With DFT-r2SCAN, we obtain for Fe3CoB4 (Pm) (+2% uniaxial strain along [001], other dimensions held) a nearest-neighbor distance averaged over all atoms of 1.960 Å, a smallest first-neighbour distance of iron of 2.105 Å and a longest Fe bond length in the first coordination shell of 2.214 Å.
Calculations on TiMo2SnSe8 (C2/m) with DFT-r2SCAN yield an average DOS within approximately ±0.4 eV of the Fermi level of 0.513 states/eV per atom.
With DFT-PBE, we obtain for tetragonal mercury boride (Hg2B) (P4_2/mnm) an average DOS within approximately ±0.2 eV of the Fermi level of 0.344 states/eV per atom.
With PBE+D3(BJ), we obtain for hexagonal intermetallic MgAu3 (P6_3/mmc) (remark: doubtful) an electronic density of states at the Fermi level N(E_F) of 0.246 states/eV per atom.
With DFT-PBE, we obtain for LaPdRuSn2 (I-4m2) (-1.6% uniaxial strain along [001]) a calculated band gap of 0.00 eV.
Calculations on tetragonal hafnium zirconium oxide (HfZrO4) (P-4m2) (shear strain of +6.75% between the [001] and [110] directions) with PBE0 yield a calculated band gap of 6.74 eV.
Calculations on Cs2SnI6 (Fm-3m) (-1% biaxial strain in the (001) plane) with DFT-PBEsol (remark: without LO-TO splitting) yield a maximum zone-center phonon frequency (no LO-TO splitting) of 158 1/cm.
With revPBE+D3, we obtain for Ga7P5As2 (R3m) (+3% biaxial strain in the (10-10) plane, other dimensions held) an E_strain of 21.20 meV/atom and a mean biaxial stress (tension positive) of 4.815 GPa.
With MACE-MPA-0 (machine-learned potential), we obtain for ReMoO6 (P4/mmm) a volume per atom of 14.0 A^3/atom.
Calculations on tetragonal silver cobalt oxide (AgCoO2) (P4/mmm) with SCAN (remark: not the ground state) yield a net spin moment of 0.78 μB per atom.
With PET-OMat-S (machine-learned potential), we obtain for La2CoMnO6 (Fm-3m) a bulk elastic modulus of 159 GPa.
With DFT-PBEsol, we obtain for orthorhombic vanadium niobium oxide (VNbO4) (Cmmm) a net spin moment of 0.30 μB per atom.
With PBE+U, we obtain for orthorhombic barium lead titanium oxide (BaPbTi2O6) (Pmm2) a volume per atom of 13.1 A^3/atom.
Calculations on trigonal Ga3B3N5P (P3m1) with rev-vdW-DF2 yield a volume per atom of 9.9 A^3/atom.
Calculations on rhombohedral Ge3Si (R3m) (biaxial ε_∥ = -3%, (10-10) plane) with DFT-PBE yield a wavenumber of the lowest-lying optical phonon at the Brillouin zone centre (negative if imaginary) of 58.01 1/cm.
With DFT-PBEsol, we obtain for orthorhombic GeSiO4 (Cmmm) a volume per atom of 8.7 A^3/atom.
With DFT-PBE, we obtain for tetragonal indium gallium aluminum antimonide (InGaAl2Sb4) (P-4m2) a bulk elastic modulus of 45 GPa.
Calculations on cubic barium strontium hafnium oxide (BaSrHf2O6) (Fm-3m) with DFT-PBE yield a theoretical density of 7.731 g/cm³, a nearest-neighbor distance averaged over all atoms of 2.261 Å, an a of 8.351 Å and a Hf-site bond length averaged over the 6 nearest neighbours of 2.088 Å.
With DFT-PBEsol, we obtain for cubic barium strontium titanium oxide (BaSrTi2O6) (Fm-3m) (remark: doubtful: it includes the strain energy of another functional's geometry) an E_form of -3.22 eV/atom.
With DFT (LDA), we obtain for triclinic sodium zinc tin oxide (Na2ZnSnO4) (P-1) an E_form of -1.84 eV/atom.
With PET-OMat-S (machine-learned potential), we obtain for GeSi4C5 (Cm) an E_form of 0.32 eV/atom.
With LAK, we obtain for cubic In (Fm-3m) an average DOS within approximately ±0.2 eV of the Fermi level of 0.427 states/eV per atom and a mean magnitude of the group velocity on the Fermi surface of 15.13 10⁵ m/s.
With r2SCAN+rVV10, we obtain for rhombohedral intermetallic TiTaNb2Ir8 (R3m) an average DOS within approximately ±0.4 eV of the Fermi level of 0.971 states/eV per atom.
Calculations on Ge3Si3N8 (Pm) (-1.5% uniaxial strain along [010]) with DFT-PBEsol yield a longest Si bond length in the first coordination shell of 1.758 Å and an avg. transverse strain ε_T of 0.302 %.